Calculated properties

InGaZnO₄ (amorphous, low density, 5.24 g/cm³), O atom (bonded to 2 In and 1 Ga; 2.82 Å from the defect) at an O vacancy (charge 0; the missing O was bonded to 2 Ga and 2 Zn; nearest metals Ga at 1.5 Å, Ga at 1.6 Å, Zn at 2.5 Å, Zn at 3.3 Å and Zn at 3.6 Å) / r²SCAN (remark: not checked against measurements; a learned potential made the glass; with the core hole its sign may differ) / initial-state ΔBE(O 1s) vs. the O mean in the defect-free film -0.30 eV / O 1s binding energy shift in the initial-state approximation, relative to the same atom without the defect -0.26 eV